We ran HSE06 on a neutral germanium vacancy (V_Ge) (site 4 of 6) in Sn3Ge7Si2 in C2 (supercell of 36 atoms) and found that its DOS near EF (about ±0.4 eV) is 0.134 states/eV per atom.

When gold incorporated on the zinc sublattice (Au_Zn) in InZnAgPd in F-43m (sublattice concentration 1/8) is calculated with PBEsol, the DOS near EF (about ±0.4 eV) is 0.292 states/eV per atom.

When Rh2Mn2Ba2As3P in C2 is calculated with r2SCAN, the DOS near EF (about ±0.4 eV) is 0.626 states/eV per atom.

We ran rev-vdW-DF2 on yttrium incorporated on the lanthanum sublattice (Y_La) (9-fold site) in Pt2La2Ge3 in P2_1/m (sublattice concentration 1/8) and found that its DOS near EF (about ±0.4 eV) is 0.409 states/eV per atom.

We ran PBEsol on cadmium incorporated on the indium sublattice (Cd_In) in In2Ir2Sr in I4/mmm (sublattice concentration 1/10) and found that its DOS near EF (about ±0.4 eV) is 0.514 states/eV per atom.

We ran PBEsol on Y substituting for Hf (site 2 of 3) in Hf3TaAl2C2 in P3m1 (1 in 12) and found that its DOS near EF (about ±0.4 eV) is 0.370 states/eV per atom.

We ran HSE06 on a neutral Ti vacancy in Ti2RuAl3 in P63/mmc (36-atom cell) and found that its DOS near EF (about ±0.4 eV) is 0.461 states/eV per atom.

When manganese incorporated on the nickel sublattice (Mn_Ni) in nickel aluminum oxide in I4_1/amd (sublattice concentration 1/4) is calculated with PBEsol, the DOS near EF (about ±0.4 eV) is 0.437 states/eV per atom, the spin polarisation near the Fermi level is -56.45 %, the M_tot per cell is 10.88 μ_B and the maximum local spin moment is 3.998 μ_B.

We ran AM05 on germanium incorporated on the manganese sublattice (Ge_Mn) in Heusler Co2MnSi in Fm-3m (sublattice concentration 1/8) and found that its DOS near EF (about ±0.4 eV) is 0.423 states/eV per atom, its spin polarisation near the Fermi level is 38.27 %, its M_tot per cell is 37.02 μ_B and its maximum local spin moment is 2.988 μ_B.

We ran HSE06 on PtNbB in Cmcm and found that its DOS near EF (about ±0.4 eV) is 0.296 states/eV per atom.

When indium incorporated on the scandium sublattice (In_Sc) in scandium monosulfide in P6_3/mmc (sublattice concentration 1/16) is calculated with PBEsol, the DOS near EF (about ±0.4 eV) is 0.414 states/eV per atom.

When AgSr4 in Pm-3m is calculated with optB88-vdW, the DOS near EF (about ±0.4 eV) is 0.954 states/eV per atom.

When a neutral strontium vacancy (V_Sr) (next to 5 Pd and 3 Si) in Pd3Sr3Si in P-1 (supercell of 28 atoms) is calculated with HSE06, the DOS near EF (about ±0.4 eV) is 0.368 states/eV per atom.

When a neutral titanium vacancy (V_Ti) (site 2 of 3) in Ti5ZrC6 in C2/m (supercell of 36 atoms) is calculated with HSE06, the DOS near EF (about ±0.4 eV) is 0.176 states/eV per atom.

We ran r²SCAN+SOC on a neutral copper vacancy (V_Cu) (8-fold site) in Cu3Sr5 in Fmmm (supercell of 32 atoms) and found that its DOS near EF (about ±0.4 eV) is 0.717 states/eV per atom.

When a neutral niobium vacancy (V_Nb) in NbTi4C3N2 in R-3m (supercell of 40 atoms) is calculated with r2SCAN, the DOS near EF (about ±0.4 eV) is 0.238 states/eV per atom.

We ran r²SCAN+SOC on titanium incorporated on the scandium sublattice (Ti_Sc) (site 2 of 3) in HfSc3C2Sb2 in P3m1 (sublattice concentration 1/12) and found that its DOS near EF (about ±0.4 eV) is 0.450 states/eV per atom.

We ran HSEsol on nickel incorporated on the cobalt sublattice (Ni_Co) in CoIrW2 in P4/mmm (sublattice concentration 1/8) and found that its DOS near EF (about ±0.4 eV) is 0.358 states/eV per atom.

When VWMoSe6 in Cm is calculated with rev-vdW-DF2, the DOS near EF (about ±0.4 eV) is 0.383 states/eV per atom, the spin polarisation near the Fermi level is -7.48 %, the maximum local spin moment is 0.424 μ_B and the mixing energy relative to Mo2VSe6 and W2VSe6 in the Cm structure is -1.697 meV/atom.

When chromium incorporated on the tungsten sublattice (Cr_W) in trirutile V2WO6 (sublattice concentration 1/4) is calculated with rMS-RPBEl, the DOS near EF (about ±0.4 eV) is 0.314 states/eV per atom, the spin polarisation near the Fermi level is 97.93 %, the M_tot per cell is 16 μ_B and the maximum local spin moment is 2.776 μ_B.

We ran HSE06 on Sc substituting for Zr (6-fold site) in Zr10FeSb5 in C2 (1 in 20) and found that its DOS near EF (about ±0.4 eV) is 0.499 states/eV per atom and its maximum local spin moment is 3.195 μ_B.

When Be substituting for Fe in CoFe in Pm-3m (1 in 16) is calculated with r2SCAN, the DOS near EF (about ±0.4 eV) is 0.374 states/eV per atom, the spin polarisation near the Fermi level is -33.62 %, the M_tot per cell is 71.56 μ_B and the maximum local spin moment is 2.970 μ_B.

When Zn2Ag2Ca3P4 in P-3m1 is calculated with r2SCAN, the DOS near EF (about ±0.4 eV) is 0.072 states/eV per atom.

We ran HISS on MgScZr2C in P4/mmm and found that its DOS near EF (about ±0.4 eV) is 0.362 states/eV per atom.

We ran r2SCAN on AuPt3Sr2Ge4 in P-4m2 and found that its DOS near EF (about ±0.4 eV) is 0.409 states/eV per atom.

When purple plague (AuAl2) in Fm-3m is calculated with vdW-DF3-opt2, the DOS near EF (about ±0.4 eV) is 0.300 states/eV per atom.

We ran HISS on Sn4GaMg3Sr2 in P-4m2 and found that its DOS near EF (about ±0.4 eV) is 0.201 states/eV per atom.

We ran HSE06 on neutral silver on the nickel site (Ag_Ni) in AgNiMg2 in P4/mmm (supercell of 32 atoms) and found that its DOS near EF (about ±0.4 eV) is 0.322 states/eV per atom.

When tin incorporated on the indium sublattice (Sn_In) in In2MgSr8 in Immm (sublattice concentration 1/6) is calculated with r²SCAN+SOC, the DOS near EF (about ±0.4 eV) is 0.790 states/eV per atom.

We ran optB88-vdW on Zn substituting for Cu (site 2 of 2) in CaMg6Cu6 in C2/m (1 in 12) and found that its DOS near EF (about ±0.4 eV) is 0.398 states/eV per atom.

When arsenic incorporated on the silicon sublattice (As_Si) (site 2 of 5) in Si4C in Imm2 (sublattice concentration 1/40) is calculated with LDA, the DOS near EF (about ±0.4 eV) is 0.100 states/eV per atom.

When a neutral Au-on-Zn antisite (next to 8 Au, 1 Ge and 5 Zn) in Au5Zn4Ge in P4/mmm (40-atom cell) is calculated with r2SCAN, the DOS near EF (about ±0.4 eV) is 0.233 states/eV per atom.